Computed values

rev-vdW-DF2 run on the reaction AlBrI2* → AlI2* + Br* on Al-terminated Al3Ta(110) (remark: this method missed its lab check) finished: forward activation barrier from the adsorbed reactant = 0.39 eV, ETS − E(gas-phase reactant) = -2.22 eV
r2SCAN+rVV10//rev-vdW-DF2 run on the reaction cyclo[C(CH(CH3)2)CHCHC(CH2)CHCH]* → cyclo[C(C(CH3)2)CHCHC(CH2)CHCH]* + H* on Ru(0001) (remark: the same calculation in rev-vdW-DF2 missed its lab check) finished: forward activation barrier from the adsorbed reactant = 0.45 eV
RPBE//rev-vdW-DF2 run on the reaction CH3OH* → CH3* + OH* on Mo(321) finished: forward activation barrier from the adsorbed reactant = 0.74 eV, ETS − E(gas-phase reactant) = 0.29 eV
rev-vdW-DF2 run on loss of bromine from Al(N(CH3)2)2Br* to form Al(N(CH3)2)2* and Br* on aluminum-terminated Al3Ti(110) (remark: this method missed its lab check) finished: forward activation barrier from the adsorbed reactant = 0.31 eV, ETS − E(gas-phase reactant) = -2.55 eV
r2SCAN+rVV10//rev-vdW-DF2 run on SiH2OCH(CH3)2* dissociation to CH3CH(CH3)O* and SiH2* on the silicon-terminated (021) surface of C49-phase TiSi2 (a < c < b setting) (remark: the same calculation in rev-vdW-DF2 missed its lab check) finished: forward activation barrier from the adsorbed reactant = 0.30 eV
rev-vdW-DF2 run on NHN* → NH* + N* on Ir(211) (remark: this method missed its lab check) finished: forward activation barrier from the adsorbed reactant = 0.59 eV
optB88-vdW//rev-vdW-DF2 run on C2H5* fragmentation step giving CH3* + CH2* on an Rh(211) slab (remark: the same calculation in rev-vdW-DF2 missed its lab check) finished: forward activation barrier from the adsorbed reactant = 0.99 eV
r2SCAN+rVV10//rev-vdW-DF2 run on dissociation of CH2NH* into CH2N* and H* on Si-terminated hexagonal MoSi2(10-11) (remark: the same calculation in rev-vdW-DF2 missed its lab check) finished: forward activation barrier from the adsorbed reactant = 1.41 eV, ETS − E(gas-phase reactant) = -0.96 eV
optB88-vdW//rev-vdW-DF2 run on CH3C(O)CHC(O)CH2O* → CH3C(O)CHC(CH2)O* + O* on Cu(111) (remark: the same calculation in rev-vdW-DF2 missed its lab check) finished: forward activation barrier from the adsorbed reactant = 0.94 eV
r2SCAN+rVV10//rev-vdW-DF2 run on Ti(CH3)(NH2)Cl3(ads) → Ti(NH2)Cl3(ads) + CH3(ads) on mixed-terminated (N/Ti) TiN(100) (remark: the same calculation in rev-vdW-DF2 missed its lab check) finished: forward activation barrier from the adsorbed reactant = 1.14 eV
optB88-vdW//rev-vdW-DF2 run on the reaction SiCl3N(CH3)2* → SiCl2N(CH3)2* + Cl* on Si-terminated CoSi2(111) (remark: the same calculation in rev-vdW-DF2 missed its lab check) finished: forward activation barrier from the adsorbed reactant = 0.94 eV, ETS − E(gas-phase reactant) = 0.17 eV
rev-vdW-DF2 run on dissociation of Al(CH3CH(CH2)CH3)2(Me-amd)* into Al(CH3CH(CH2)CH3)2* and Me-amd* on Al/Ni-terminated NiAl(110), Me-amd: N,N'-dimethylacetamidinate (remark: this method missed its lab check) finished: forward activation barrier from the adsorbed reactant = 0.20 eV, ETS − E(gas-phase reactant) = -1.33 eV
optB88-vdW//rev-vdW-DF2 run on CH* dissociation to C* and H* on the Al/Rh termination of RhAl(110) (remark: the same calculation in rev-vdW-DF2 missed its lab check) finished: forward activation barrier from the adsorbed reactant = 1.49 eV
r2SCAN+rVV10//rev-vdW-DF2 run on dissociation of adsorbed CH3C(CH)CH2 into adsorbed CH3C(CH)CH and H on the Al/Sc-terminated Al3Sc(111) surface (remark: the same calculation in rev-vdW-DF2 missed its lab check) finished: forward activation barrier from the adsorbed reactant = 0.48 eV
optB88-vdW//rev-vdW-DF2 run on dissociation of adsorbed CoHCl into adsorbed CoCl and H on the Al/Co-terminated CoAl(110) surface (remark: the same calculation in rev-vdW-DF2 missed its lab check; the program warned about an electronic state) finished: forward activation barrier from the adsorbed reactant = 0.06 eV
rev-vdW-DF2 run on fragmentation Ta(NH2)Cl(a) → TaCl(a) + NH2(a) on (10-11)-oriented ε-TaN with nitrogen termination (remark: this method missed its lab check) finished: forward activation barrier from the adsorbed reactant = 0.69 eV
optB88-vdW//rev-vdW-DF2 run on reaction RuCp2* → Ru(cyclo[CCHCHCHCH])(Cp)* + H* on Ru/Si-terminated CsCl-type RuSi(110) (remark: the same calculation in rev-vdW-DF2 missed its lab check; the barrier may be too low, as DFT didn't follow the whole path) finished: forward activation barrier from the adsorbed reactant = 0.39 eV, ETS − E(gas-phase reactant) = -0.27 eV
optB88-vdW//rev-vdW-DF2 run on CH2NH2_ads → CH2NH_ads + H_ads on silicon-terminated NiSi2(111) (remark: the same calculation in rev-vdW-DF2 missed its lab check) finished: forward activation barrier from the adsorbed reactant = 1.00 eV
RPBE//rev-vdW-DF2 run on CH3N(C)CH2CH(CH2)O* → CH3N(C)CH2CHCH2* + O* on Ni(111) finished: forward activation barrier from the adsorbed reactant = 0.46 eV
rev-vdW-DF2 run on reaction Mo((CH3)3CN)2(N(CH3)2)(NH3)* → Mo((CH3)3CN)2(N(CH3)2)(NH2)* + H* on Mo/N-terminated β-Mo2N(001) (remark: this method missed its lab check; the program warned about an electronic state; only an estimate, as no saddle converged) finished: forward activation barrier from the adsorbed reactant = 0.50 eV
rev-vdW-DF2 run on dissociation of adsorbed AlClI into adsorbed AlCl and I on the Al/Ir-terminated IrAl(110) surface (remark: this method missed its lab check; DFT didn't follow the whole path) finished: forward activation barrier from the adsorbed reactant = 0.15 eV
RPBE//rev-vdW-DF2 run on CH3N_ads → CH3_ads + N_ads on aluminum-terminated RuAl(100) finished: forward activation barrier from the adsorbed reactant = 1.74 eV
optB88-vdW//rev-vdW-DF2 run on PtSi(011) surface reaction cyclo[CH2CH2CH2CH2CH2]* → cyclo[CH2CH2CH2CH2CH]* + H* (silicon termination, unit cell with b < a < c) (remark: the same calculation in rev-vdW-DF2 missed its lab check) finished: forward activation barrier from the adsorbed reactant = 1.25 eV, ETS − E(gas-phase reactant) = 0.72 eV
rev-vdW-DF2 run on the reaction CH3C(O)CHC(CH2)O* → CH2C(O)CHC(CH2)O* + H* on Co(0001) (remark: this method missed its lab check) finished: forward activation barrier from the adsorbed reactant = 0.78 eV